At the r²SCAN level, an In atom (neighbours O at 2.09, 2.18, 2.22, 2.22, 2.22 and 2.41 Å; nearest metal Ga at 3.26 Å; 6.27 Å from the defect) at an O vacancy holding one H (charge 0; as H on metal; the missing O was bonded to 1 In, 1 Ga and 1 Zn; nearest metals Zn at 1.9 Å, Ga at 1.9 Å, In at 2.2 Å, Ga at 3.3 Å and Ga at 3.8 Å) in amorphous 3:2:1 indium-gallium-zinc oxide (remark: a learned potential made the glass; this form is never the stable one in HSE06) shows a net s spin on the atom (in its PAW sphere) of 0.004 electrons, a net p spin on the atom (in its PAW sphere) of 0.002 electrons and a net d spin on the atom (in its PAW sphere) of 0.001 electrons.
At the HSE06 on r2SCAN geometries level, a Ga atom (neighbours O at 1.80, 1.83 and 1.85 Å; nearest metal Ga at 2.89 Å; 2.4 Å from the defect) with the most spin in its sphere at an O vacancy holding one H (charge 0; as H on metal; the missing O was bonded to 3 Ga; nearest metals Ga at 1.8 Å, Ga at 1.8 Å, Ga at 2.4 Å, Ga at 3.4 Å and Ga at 3.5 Å) in amorphous indium gallium oxide with an atomic In:Ga ratio of 1:5 (remark: a learned potential made the glass; this form is never the stable one in HSE06) shows a net s spin on the atom (in its PAW sphere) of 0.058 electrons, a net p spin on the atom (in its PAW sphere) of 0.096 electrons and a net d spin on the atom (in its PAW sphere) of 0.016 electrons.
At the HSE06 on r2SCAN geometries level, an In atom (neighbours O at 2.11, 2.13, 2.15, 2.21 and 2.30 Å; nearest metal Ga at 3.04 Å; 2.28 Å from the defect) at an O vacancy (charge +1; the missing O was bonded to 2 In and 2 Zn; nearest metals In at 2.1 Å, Zn at 2.2 Å, In at 2.3 Å, Zn at 2.5 Å and Zn at 3.5 Å) in amorphous 2:1:1 indium-gallium-zinc oxide (remark: a learned potential made the glass; it may ionize in a larger cell; this form is never the stable one in HSE06) shows a net s spin on the atom (in its PAW sphere) of 0.029 electrons, a net p spin on the atom (in its PAW sphere) of 0.016 electrons and a net d spin on the atom (in its PAW sphere) of 0.006 electrons.
According to r²SCAN, an O atom (neighbours Ga at 1.87 Å (which has 4 O), Ga at 1.88 Å (5 O), Zn at 1.99 Å (4 O); 2.63 Å from the defect) at interstitial H (charge 0; as H on metal; nearest metals Zn at 1.8 Å, Zn at 1.9 Å, Ga at 2.5 Å, Zn at 2.8 Å and Ga at 3.2 Å) in amorphous phase of InGaZnO4 (3 K/ps quench) (remark: a learned potential made the glass; the structure isn't a minimum in HSE06; this form is never the stable one in HSE06) has a net s spin on the atom (in its PAW sphere) of 0.003 electrons and a net p spin on the atom (in its PAW sphere) of 0.058 electrons.
According to r²SCAN, an O atom (neighbours Zn at 1.99 Å (which has 4 O), Zn at 1.99 Å (4 O), In at 2.16 Å (5 O), In at 2.26 Å (6 O); 2.7 Å from the defect) at interstitial H (charge 0; as H on metal; nearest metals Zn at 1.7 Å, In at 2.0 Å, Zn at 3.1 Å, In at 3.2 Å and Ga at 3.3 Å) in amorphous 2:1:2 indium-gallium-zinc oxide (remark: a learned potential made the glass; the structure isn't a minimum in HSE06; this form is never the stable one in HSE06) has a net s spin on the atom (in its PAW sphere) of 0.003 electrons and a net p spin on the atom (in its PAW sphere) of 0.073 electrons.
At the r²SCAN level, an O atom (neighbours Ga at 1.83 Å (which has 3 O), Zn at 1.94 Å (4 O), Zn at 1.97 Å (4 O); 2.73 Å from the defect) at an O vacancy (charge +1; the missing O was bonded to 1 In, 1 Ga and 2 Zn; nearest metals Zn at 1.8 Å, Ga at 1.9 Å, In at 2.2 Å, Zn at 2.4 Å and In at 3.4 Å) in amorphous 1:1:2 indium-gallium-zinc oxide (remark: a learned potential made the glass; it may ionize in a larger cell; this form is never the stable one in HSE06) shows a net s spin on the atom (in its PAW sphere) of 0.006 electrons and a net p spin on the atom (in its PAW sphere) of 0.057 electrons.
At the HSE06 on r2SCAN geometries level, an In atom (neighbours O at 2.04, 2.11, 2.16, 2.16 and 2.18 Å; nearest metal Ga at 3.09 Å; 2.27 Å from the defect) at an O vacancy (charge +1; the missing O was bonded to 2 In and 2 Ga; nearest metals In at 1.8 Å, Ga at 2.0 Å, In at 2.3 Å, Ga at 2.8 Å and Ga at 3.4 Å) in amorphous indium gallium oxide with an atomic In:Ga ratio of 2:1 (remark: a learned potential made the glass; it may ionize in a larger cell; this form is never the stable one in HSE06) shows a net s spin on the atom (in its PAW sphere) of 0.015 electrons, a net p spin on the atom (in its PAW sphere) of 0.014 electrons and a net d spin on the atom (in its PAW sphere) of 0.007 electrons.
According to LAK on r2SCAN geometries, an O atom (neighbours Ga at 1.82 Å (which has 3 O), Ga at 1.83 Å (4 O), Zn at 1.96 Å (4 O); 3.1 Å from the defect) at an O vacancy (charge +1; the missing O was bonded to 2 Ga and 1 Zn; nearest metals Ga at 1.9 Å, Ga at 1.9 Å, Ga at 3.5 Å, Ga at 3.6 Å and Zn at 3.6 Å) in amorphous gallium zinc oxide with an atomic Ga:Zn ratio of 1:1 (remark: a learned potential made the glass; the structure isn't a minimum in HSE06; this form is never the stable one in HSE06) has a net s spin on the atom (in its PAW sphere) of 0.004 electrons and a net p spin on the atom (in its PAW sphere) of 0.055 electrons.
At the LAK on r2SCAN geometries level, an O atom (neighbours Ga at 1.89 Å (which has 4 O), Ga at 1.95 Å (3 O), In at 2.24 Å (6 O), In at 2.32 Å (6 O); 3.28 Å from the defect) at an O vacancy holding one H (charge 0; as H on metal; the missing O was bonded to 2 Ga and 1 Zn; nearest metals Ga at 1.7 Å, Zn at 1.9 Å, Ga at 1.9 Å, Ga at 2.9 Å and Zn at 3.5 Å) in amorphous 1:3:2 indium-gallium-zinc oxide (remark: a learned potential made the glass; this form is never the stable one in HSE06) shows a net s spin on the atom (in its PAW sphere) of 0.008 electrons and a net p spin on the atom (in its PAW sphere) of 0.061 electrons.
At the r²SCAN level, a Zn atom (neighbours O at 1.86, 1.91, 2.05 and 2.06 Å; nearest metal Zn at 2.71 Å; 4.7 Å from the defect) at an O vacancy (charge +1; the missing O was bonded to 4 Zn; nearest metals Zn at 1.7 Å, Zn at 2.0 Å, Zn at 2.4 Å, Zn at 2.5 Å and Zn at 3.4 Å) in amorphous indium zinc oxide with an atomic In:Zn ratio of 1:3 (remark: a learned potential made the glass; this form is never the stable one in HSE06) shows a net s spin on the atom (in its PAW sphere) of 0.004 electrons, a net p spin on the atom (in its PAW sphere) of 0.004 electrons and a net d spin on the atom (in its PAW sphere) of 0.002 electrons.
At the HSE06 on r2SCAN geometries level, an In atom (neighbours O at 2.06, 2.07, 2.10, 2.10 and 2.33 Å; H at 2.29 Å; nearest metal Zn at 3.19 Å; 2.17 Å from the defect) at an O vacancy holding two H (charge +1; as two H on metals; the missing O was bonded to 3 In and 1 Zn; nearest metals In at 2.2 Å, In at 2.2 Å, In at 2.5 Å, Zn at 2.6 Å and In at 3.3 Å) in amorphous indium zinc oxide with an atomic In:Zn ratio of 2:1 (remark: a learned potential made the glass; the structure isn't a minimum in HSE06; this form is never the stable one in HSE06) shows a net s spin on the atom (in its PAW sphere) of -0.004 electrons, a net p spin on the atom (in its PAW sphere) of -0.002 electrons and a net d spin on the atom (in its PAW sphere) of 0.008 electrons.
According to LAK on r2SCAN geometries, an In atom (neighbours O at 2.02, 2.14, 2.16, 2.20 and 2.24 Å; nearest metal Zn at 2.99 Å; 2.41 Å from the defect) at an O vacancy (charge +1; the missing O was bonded to 4 In; nearest metals In at 2.2 Å, In at 2.3 Å, In at 2.4 Å, In at 2.5 Å and In at 3.2 Å) in amorphous 4:2:3 indium-gallium-zinc oxide (remark: a learned potential made the glass; it may ionize in a larger cell; this form is never the stable one in HSE06) has a net s spin on the atom (in its PAW sphere) of 0.018 electrons, a net p spin on the atom (in its PAW sphere) of 0.013 electrons and a net d spin on the atom (in its PAW sphere) of 0.004 electrons.
According to LAK on r2SCAN geometries, a Zn atom (neighbours O at 1.93, 1.98, 2.02 and 2.04 Å; nearest metal Ga at 2.82 Å; 3.84 Å from the defect) at an O vacancy (charge +1; the missing O was bonded to 1 In and 2 Ga; nearest metals Ga at 1.6 Å, Ga at 2.8 Å, In at 2.8 Å, In at 2.9 Å and Zn at 3.2 Å) in amorphous In-Ga-Zn oxide (In:Ga:Zn = 1:2:1) (remark: a learned potential made the glass; this form is never the stable one in HSE06) has a net s spin on the atom (in its PAW sphere) of 0.003 electrons, a net p spin on the atom (in its PAW sphere) of 0.000 electrons and a net d spin on the atom (in its PAW sphere) of 0.002 electrons.
According to r²SCAN, an O atom (neighbours Zn at 1.87 Å (which has 3 O), In at 2.15 Å (5 O), In at 2.20 Å (6 O); 2.97 Å from the defect) at an O vacancy holding one H (charge 0; as H on metal; the missing O was bonded to 2 Ga and 1 Zn; nearest metals Zn at 2.1 Å, In at 2.1 Å, In at 2.5 Å, Ga at 3.2 Å and Ga at 3.6 Å) in amorphous 2:3:1 indium-gallium-zinc oxide (remark: a learned potential made the glass; this form is never the stable one in HSE06) has a net s spin on the atom (in its PAW sphere) of 0.010 electrons and a net p spin on the atom (in its PAW sphere) of 0.092 electrons.
At the HSE06 on r2SCAN geometries level, an In atom (neighbours O at 2.10, 2.15, 2.15 and 2.21 Å; nearest metal In at 2.90 Å; 4.79 Å from the defect) with the most spin in its sphere at an O vacancy holding one H (charge 0; as H on metal; the missing O was bonded to 2 In and 2 Ga; nearest metals Ga at 2.0 Å, In at 2.3 Å, Ga at 2.4 Å, In at 2.4 Å and Ga at 3.4 Å) in amorphous indium gallium oxide with an atomic In:Ga ratio of 3:1 (remark: a learned potential made the glass; it may ionize in a larger cell; this form is never the stable one in HSE06) shows a net s spin on the atom (in its PAW sphere) of 0.143 electrons, a net p spin on the atom (in its PAW sphere) of 0.096 electrons and a net d spin on the atom (in its PAW sphere) of 0.007 electrons.
According to LAK on r2SCAN geometries, an O atom (neighbours Ga at 1.80 Å (which has 4 O), Ga at 1.89 Å (3 O), Zn at 1.95 Å (4 O); 2.62 Å from the defect) at an O vacancy (charge +1; the missing O was bonded to 3 Ga; nearest metals Ga at 1.7 Å, Ga at 2.4 Å, Zn at 3.3 Å, Zn at 3.4 Å and Ga at 3.5 Å) in amorphous gallium zinc oxide with an atomic Ga:Zn ratio of 2:1 (remark: a learned potential made the glass; this form is never the stable one in HSE06) has a net s spin on the atom (in its PAW sphere) of 0.007 electrons and a net p spin on the atom (in its PAW sphere) of 0.069 electrons.